First-principles data

Task: estimate the AM05 result for ZrHfO4 in P2/c (on the lattice of ZrTiO4).
Answer: calculated smallest direct gap 4.405 eV

Q: What does DFT-LDA give for cinnabar-type mercuric selenide in No. 154?
A: The calculated smallest direct gap is 0.665 eV.
In the lab, HgSe (F-43m) shows a band gap of 0.0 eV (zero-gap material).

Task: estimate the GW (G0W0@PBE) result for ZnTe in F-43m (+1.5% biaxial strain in the (110) plane).
Answer: calculated smallest direct gap 2.042 eV
Experimentally, unstrained ZnTe (cubic, F-43m) has a band gap of 2.26 eV (300 K).

Task: estimate the HSE03 result for Y2HfTiO7 in Cm (-3% biaxial strain in the (010) plane).
Answer: calculated smallest direct gap 5.645 eV